## MgCoFeO4 (Imma), (110) surface
the study of adsorption in HSE06 (starting from r2SCAN's structures) results
CO adsorption energy (HSE06): -1.09 eV
H2O adsorption energy (HSE06): -0.85 eV
adsorption energy of CO relative to that of H2O at the HSE06 level: -0.24 eV

## Ir2Mo3O12 (Pbcn, #60)
r2SCAN+U results
theoretical smallest direct gap: 1.66 eV